Simulation summary

When Si8C7Ge (No. 216) is calculated with r²SCAN, the lattice constant a is 9.031 Å.

When ordered MgSe0.5Te0.5 (No. 156) is calculated with HSE06, the lattice constant a is 4.399 Å, the lattice constant c is 7.138 Å, the density is 3.543 g/cm³, the mean distance to the nearest neighbour is 2.635 Å and the shortest distance between two atoms is 2.577 Å.

When Ca replacing Na in Na2AgP (No. 63) (1 in 16) is calculated with r²SCAN, the lattice constant a is 8.614 Å, the lattice constant b is 7.134 Å, the lattice constant c is 5.584 Å, the mean distance from the doped site to its 15 nearest neighbours is 3.354 Å and the change in volume per atom is -0.041 %.

When Cu replacing Ni (site 1 of 5) in Fe3CoNi12 (No. 123) (8.33% Cu) is calculated with r²SCAN, the lattice constant a is 3.537 Å, the mean distance from the doped site to its 12 nearest neighbours is 2.493 Å and the change in volume per atom is 0.707 %.

We ran r²SCAN on Sc replacing Ga in cubic gallium phosphide (1 in 16) and found that its lattice constant a is 5.485 Å, its mean distance from the doped site to its 4 nearest neighbours is 2.521 Å and its change in volume per atom is 1.841 %.

When La2Pd2Bi (No. 127) is calculated with r²SCAN, the lattice constant a is 7.886 Å and the lattice constant c is 4.101 Å.

When Au substituting for W in CaWO4 (I41/a) (1 in 8) is calculated with HSE06, the lattice constant a is 5.277 Å, the lattice constant c is 11.49 Å, the mean distance from the doped site to its 4 nearest neighbours is 1.894 Å and the change in volume per atom is 1.334 %.

When La replacing Nd in rocksalt neodymium phosphide (1 in 16) is calculated with PBEsol, the lattice constant a is 5.781 Å, the mean distance from the doped site to its 6 nearest neighbours is 2.934 Å and the change in volume per atom is 0.294 %.